DFT results

| crystal | space group | method | result |
|---|---|---|---|
| cadmium pyrovanadate | P-1, #2 | DFT (r2SCAN) | elastic constant (C24) 0.3 GPa; elastic constant (C25) -1.8 GPa; elastic constant (C26) -4.0 GPa; elastic constant (C34) -4.4 GPa; elastic constant (C35) 2.7 GPa; elastic constant (C36) -9.8 GPa |
| Y3Fe7Co2 | R-3m, #166 | DFT (r2SCAN) | field gradient Vzz (Co) -8.40 ×10²¹ V/m²; field gradient's asymmetry (Co) 0.00; quadrupole coupling size (Co) 85.3 MHz; highest NQR line (Co) 18.3 MHz |
| ZrPd7Al2 | I4/mmm, #139 | DFT (r2SCAN) | reflectance (450 nm) 58 %; reflectance (550 nm) 63 %; reflectance (633 nm) 59 %; reflectance (650 nm) 59 % |
| Sc3RhGaAl2Sn2 | Amm2, #38 | DFT (r2SCAN) | resistivity times mean free path along worst axis 30.3 ×10⁻¹⁶ Ω m² |